Computed values

Within r2SCAN, PdNiLa₂Si₄ (Amm2, orthorhombic) is found to have an electrons per atom (filled shells, Pd 4d) of 9.2, a band centre from the Fermi level (filled shells, Pd 4d) of -4.26 eV, an electrons per atom (filled shells, Si 3p) of 2.9 and a band centre from the Fermi level (filled shells, Si 3p) of -3.26 eV.